{"formula": "clean C54 TiSi2(001) surface", "case": "surface Ti atom (bonded to 8 Si, and to Cl of the adsorbate; 0.1 Å above the adsorbate-free surface's top heavy atom; one of 2 alike) beside reacted Cl2 (split into 2 × Cl (on Ti)), areal coverage of 0.64 per square nanometer", "xc": "r2SCAN+rVV10", "remark": "the thin slab distorts; the surface is metastable, as it has a lower form; other products may be lower", "shortest bond length Ti-Si [Å]": 2.64, "longest bond length Ti-Si [Å]": 2.89, "bond length Ti-Cl (to the adsorbate) [Å]": 2.26}